Simulation summary

C2H6N10S2 (P-1) (at 3 GPa) was studied in r2SCAN+D3(BJ), where its first-shell N bond distance (max.) equals 1.356 Å and its relative volume change equals -10.22 %.
BaMn2NP (Cmcm) (at 7.5 GPa) was studied in DFT (PBEsol) (remark: not the ground state), where its first-shell N bond distance (max.) equals 1.789 Å and its relative volume change equals -5.271 %.
triclinic C₆H₆N₄O₂ (P-1, no. 2) (-1% biaxial strain in the (100) plane) was studied in r2SCAN+D3(BJ), where its first-shell N bond distance (max.) equals 1.337 Å and its relative change in the (100) interplanar spacing equals 0.792 %.
orthorhombic C₆H₂Br₂N₂O (P2₁2₁2₁, no. 19) (at 2 GPa) was studied in r2SCAN+D3(BJ), where its first-shell N bond distance (max.) equals 1.365 Å and its relative volume change equals -11.15 %.
C14H14N4O4 (P-1) (+3% biaxial strain in the (001) plane) was studied in r2SCAN+D3(BJ), where its first-shell N bond distance (max.) equals 1.415 Å and its relative change in the (001) interplanar spacing equals -3.589 %.
Within hybrid DFT (HSE06), orthorhombic InB₃N₄ (Amm2, no. 38) (+0.75% biaxial strain in the (010) plane) is found to have a first-shell N bond distance (max.) of 1.504 Å and a relative change in the (010) interplanar spacing of -0.707 %.
Within rVV10, C31H19N3 (Cc) (-1.5% biaxial strain in the (001) plane) is found to have a first-shell N bond distance (max.) of 1.418 Å and a relative change in the (001) interplanar spacing of 2.337 %.
triclinic C₃₁H₂₇NO (P1, no. 1) was studied in rVV10, where its first-shell N bond distance (max.) equals 1.478 Å.
Within DFT (r2SCAN), monoclinic HfZr₃N₄ (C2/m, no. 12) (+1.5% uniaxial strain along [100]) is found to have a first-shell N bond distance (max.) of 2.333 Å and a mean lateral strain ε_lat of -0.418 %.
Within r2SCAN+D3(BJ), triclinic C₄H₅N₃O₂ (P1, no. 1) (at 3 GPa) is found to have a first-shell N bond distance (max.) of 1.451 Å and a relative volume change of -12.36 %.
triclinic C₆H₅FN₂ (P-1, no. 2) (at 4.5 GPa) was studied in r2SCAN+D3(BJ), where its first-shell N bond distance (max.) equals 1.387 Å and its relative volume change equals -17.84 %.
Mg2Fe2Ge2N (C2/m) (+1% biaxial strain in the (010) plane) was studied in DFT (r2SCAN), where its first-shell N bond distance (max.) equals 1.723 Å and its relative change in the (010) interplanar spacing equals -1.394 %.